DFT results

Ca7Mn8Si17O48 [P1] | r2SCAN+U | mass per unit volume: 3.51 g/cm^3 | decomposition energy ΔE_d (compound minus competing phases): 40 meV/atom
Ti₇Pt₆Cu₃N₃ (titanium platinum copper nitride) [Pm-3m, #221] | r²SCAN | mass per unit volume: 11.66 g/cm^3 | decomposition energy ΔE_d (compound minus competing phases): 133 meV/atom | energy of cohesion: 5.94 eV atom⁻¹ | DOS at the Fermi level: 0.44 per eV per atom
ScGeSe₃ [R-3, #148] | r2SCAN+rVV10 | mass per unit volume: 4.74 g/cm^3 | decomposition energy ΔE_d (compound minus competing phases): 12 meV/atom | energy of cohesion: 4.39 eV atom⁻¹
Cu₃Co₄Hf₄Mg₃Sb₇ [Imm2, #44] | r²SCAN | mass per unit volume: 8.70 g/cm^3 | decomposition energy ΔE_d (compound minus competing phases): 30 meV/atom | energy of cohesion: 4.27 eV atom⁻¹
pyrite-type PtO₂ | r²SCAN | mass per unit volume: 12.67 g/cm^3 | decomposition energy ΔE_d (compound minus competing phases): 54 meV/atom | energy of cohesion: 4.36 eV atom⁻¹; vs measured: PtO2 (P-3m1): density 10.2 g/cm³
Au₃CuY₃CaSi₄ [P-6m2, #187] | r²SCAN | mass per unit volume: 7.24 g/cm^3 | decomposition energy ΔE_d (compound minus competing phases): 35 meV/atom | energy of cohesion: 4.74 eV atom⁻¹ | DOS at the Fermi level: 0.54 per eV per atom
LiVO₂ (lithium vanadium oxide) [Cm, #8] | r2SCAN+rVV10 | mass per unit volume: 4.47 g/cm^3 | decomposition energy ΔE_d (compound minus competing phases): 72 meV/atom | energy of cohesion: 5.61 eV atom⁻¹; vs measured: LiVO2 (R-3m): density 4.4 g/cm³
CuCrO₄ (copper chromium oxide) [P2₁, #4] | r2SCAN+U+rVV10 | mass per unit volume: 4.33 g/cm^3
Na₂Cs₃GeAs₃ [C2/m, #12] | rev-vdW-DF2 | mass per unit volume: 4.23 g/cm^3 | decomposition energy ΔE_d (compound minus competing phases): -19 meV/atom
Al₂Te₃ (aluminum telluride) [P4₂/mnm, #136] | r²SCAN | mass per unit volume: 4.26 g/cm^3 | decomposition energy ΔE_d (compound minus competing phases): 53 meV/atom | energy of cohesion: 3.31 eV atom⁻¹; vs measured: Al2Te3 (hexagonal, P63mc): density 4.5 g/cm³; Al2Te3 (phase not stated): cohesive energy 3.36 eV per atom (heats of formation)
Hf₂₃Sn₁₂ intermetallic [P-62m, #189], without spin polarization | r²SCAN | mass per unit volume: 12.09 g/cm^3 | energy of cohesion: 5.60 eV atom⁻¹ | DOS at the Fermi level: 0.572 per eV per atom
Mg₇Cd₂O₉ (magnesium cadmium oxide) [Immm, #71] | r²SCAN | mass per unit volume: 4.86 g/cm^3 | decomposition energy ΔE_d (compound minus competing phases): 66 meV/atom | energy of cohesion: 4.73 eV atom⁻¹
In₆Pt₆Ni₄Zr₁₀Sb₃Te [P1, #1] | r²SCAN | mass per unit volume: 9.35 g/cm^3 | decomposition energy ΔE_d (compound minus competing phases): 17 meV/atom | energy of cohesion: 5.35 eV atom⁻¹ | DOS at the Fermi level: 0.38 per eV per atom
Ti4C3N [R-3m] | r²SCAN | mass per unit volume: 5.03 g/cm^3 | decomposition energy ΔE_d (compound minus competing phases): 8 meV/atom | energy of cohesion: 7.04 eV atom⁻¹ | DOS at the Fermi level: 0.18 per eV per atom
ThKAsSe [R3m, #160] | r²SCAN | mass per unit volume: 5.55 g/cm^3 | decomposition energy ΔE_d (compound minus competing phases): 38 meV/atom | energy of cohesion: 4.63 eV atom⁻¹
LiMgHf2B5 [R-3m] | r²SCAN | mass per unit volume: 6.96 g/cm^3 | decomposition energy ΔE_d (compound minus competing phases): 9 meV/atom | energy of cohesion: 5.98 eV atom⁻¹ | DOS at the Fermi level: 0.12 per eV per atom
KNiVS₄ (potassium nickel vanadium sulfide) [P4₂/mnm, #136] | r2SCAN+rVV10 | mass per unit volume: 2.72 g/cm^3 | decomposition energy ΔE_d (compound minus competing phases): 43 meV/atom | energy of cohesion: 4.27 eV atom⁻¹
Y₃SbO₇ [Cmcm, #63] | r²SCAN | mass per unit volume: 5.72 g/cm^3 | energy of cohesion: 6.41 eV atom⁻¹
TiOsIrGa intermetallic [F-43m, #216] | r²SCAN | mass per unit volume: 14.68 g/cm^3 | decomposition energy ΔE_d (compound minus competing phases): -39 meV/atom | energy of cohesion: 6.42 eV atom⁻¹
Bi3O4Cl [P2/c] | r2SCAN+rVV10 | mass per unit volume: 8.14 g/cm^3 | decomposition energy ΔE_d (compound minus competing phases): 12 meV/atom | energy of cohesion: 3.95 eV atom⁻¹
Mo₂CoGa₃ intermetallic [P4₁32, #213] | r²SCAN | mass per unit volume: 9.37 g/cm^3 | decomposition energy ΔE_d (compound minus competing phases): 81 meV/atom | energy of cohesion: 4.20 eV atom⁻¹ | DOS at the Fermi level: 0.52 per eV per atom
Pr4MgNi [F-43m] | r²SCAN | mass per unit volume: 6.06 g/cm^3 | decomposition energy ΔE_d (compound minus competing phases): -3 meV/atom | DOS at the Fermi level: 0.90 per eV per atom
MgPtAl₂O₆ (magnesium platinum aluminum oxide) [P-1, #2] | r²SCAN | mass per unit volume: 6.42 g/cm^3 | decomposition energy ΔE_d (compound minus competing phases): 57 meV/atom | energy of cohesion: 5.57 eV atom⁻¹
YbNiIn₂ intermetallic [Cmcm, #63] | GGA-PBEsol | mass per unit volume: 9.46 g/cm^3 | DOS at the Fermi level: 1.00 per eV per atom